Computed values

When the removal of one surface atom as GeI(g) on Ge(111), with one H on each top Ge atom, after replacing 0.8 H per nm² by I (1.25 nm² cell) is calculated with r2SCAN+rVV10 (remark: not checked against measurements; an upper bound), the removal energy (at the easiest site found, with any ligands taken from the surface) is 5.12 eV. When the removal of one surface atom as HfF4(g) on restructured a-HfO2 with F after adsorption of 3.3 HF molecules per nm² (cell area 1.20 nm²) is calculated with r2SCAN+rVV10 (remark: not checked against measurements; a rebuilt layer, which a real surface needn't reach; an upper bound; one patch of a glass that a learned potential made), the removal energy (at the easiest site found, with any ligands taken from the surface) is 4.23 eV. When the removal of one surface atom as H2O(g) on initially bare a-Al2O3 with 7.2 HF adsorbed per nm² (cell area 1.11 nm²) is calculated with rev-vdW-DF2//r2SCAN+rVV10 (remark: not checked against measurements; a rebuilt layer, which a real surface needn't reach; an upper bound; one patch of a glass that a learned potential made), the removal energy (at the easiest site found, with any ligands taken from the surface) is 1.86 eV. We ran r2SCAN+rVV10 on the removal of one surface atom as SiF3(g) on Si(111):H with one H on every top-layer Si atom, after uptake of 3.5 HF per nm² (cell area 1.15 nm²) (remark: not checked against measurements; a rebuilt layer, which a real surface needn't reach; an upper bound) and found that its removal energy (at the easiest site found, with any ligands taken from the surface) is 3.28 eV. When the removal of one surface atom as Cu(g) on H-covered Cu(110) at a coverage of 5.6 H atoms/nm², starting from the clean surface (cell area 0.72 nm²) is calculated with rev-vdW-DF2//r2SCAN+rVV10 (remark: not checked against measurements; an upper bound), the removal energy (at the easiest site found, with any ligands taken from the surface) is 3.89 eV. When the removal of one surface atom as AlO(g) on O-covered Al(111) at a coverage of 4.8 O atoms/nm², starting from the clean surface (cell area 0.83 nm²) is calculated with RPBE//r2SCAN+rVV10 (remark: not checked against measurements; an upper bound), the removal energy (at the easiest site found, with any ligands taken from the surface) is 5.31 eV. When the removal of one surface atom as H2O(g) on rearranged form of bare β-Ga2O3(010), after adsorbing 7.3 HF per nm² (1.37 nm² cell) is calculated with HSE06//r2SCAN+rVV10 (remark: not checked against measurements; a rebuilt layer, which a real surface needn't reach; an upper bound), the removal energy (at the easiest site found, with any ligands taken from the surface) is 1.32 eV. We ran HSE06//r2SCAN+rVV10 on the removal of one surface atom as ZnF2(g) on pre-fluorinated wurtzite ZnO(10-10) (rearranged, F-bearing) that has lost 3.0 O/nm² and gained 2 F in place of each lost atom (cell area 1.34 nm²) (remark: not checked against measurements; a rebuilt layer, which a real surface needn't reach; an upper bound) and found that its removal energy (at the easiest site found, with any ligands taken from the surface) is 2.53 eV. We ran HSE06//r2SCAN+rVV10 on the removal of one surface atom as GeBr4(g) on 2×1-reconstructed Si0.5Ge0.5(100) surface, one H per dimer atom, after 6.5 H per square nanometre are replaced by Br (cell area 1.23 nm²) (remark: not checked against measurements; an upper bound; one random arrangement of the alloy) and found that its removal energy (at the easiest site found, with any ligands taken from the surface) is 6.04 eV. When the removal of one surface atom as H2O(g) on HCl-exposed hydroxylated m-ZrO2(-111) (starting surface 4.5 bridging OH/nm², HCl uptake 6.0 per nm²) (cell area 1.33 nm²) is calculated with r2SCAN+rVV10 (remark: not checked against measurements; a rebuilt layer, which a real surface needn't reach; an upper bound), the removal energy (at the easiest site found, with any ligands taken from the surface) is 1.27 eV. We ran RPBE//r2SCAN+rVV10 on the removal of one surface atom as InF3(g) on initially bare a-InGaZnO4 with 6.0 HF adsorbed per nm² (cell area 1.16 nm²) (remark: not checked against measurements; a rebuilt layer, which a real surface needn't reach; an upper bound; one patch of a glass that a learned potential made) and found that its removal energy (at the easiest site found, with any ligands taken from the surface) is 2.52 eV. We ran HSE06//r2SCAN+rVV10 on the removal of one surface atom as SiF4(g) on β-Si3N4(0001) (initially 6.0 F/nm² + 6.0 NH/nm²) after 4.0 (N → 3 F) exchanges per nm² (cell area 1.50 nm²) (remark: not checked against measurements; a rebuilt layer, which a real surface needn't reach; an upper bound) and found that its removal energy (at the easiest site found, with any ligands taken from the surface) is 0.53 eV.